Computed values

According to r2SCAN on r2SCAN+rVV10 geometries, a surface O atom (bonded to 2 Si, and to Mo of the adsorbate; 2.0 Å below the adsorbate-free surface's top heavy atom) beside reacted Mo(NMe2)4 (inserted into a surface Si-O bond) on F/a-SiO$_2$ at 4.1 F atoms nm⁻² (coverage = 0.69/nm2) (remark: one small patch, and a learned potential made the glass; the surface is metastable, as it has a lower form; other products may be lower) has a Bader charge of O (ground state) of -1.62 e and a Bader charge of O (with the core hole, counting its charge) of -0.94 e.
According to r2SCAN, Lu on Hf's site next to a vacancy of O in monoclinic HfO2 (space group P21/c) (charge -1, on the O site with 4 Hf at 2.14 to 2.25 Å, atom: O with 2 Hf at 2.00 to 2.08 Å and 1 Lu at 2.16 Å, 2.2 Å from the defect) (remark: the vacancy's electrons may be shared out unevenly) has a Bader charge of O (ground state) of -1.31 e and a change in the Bader charge of O (from the perfect crystal) of -0.01 e.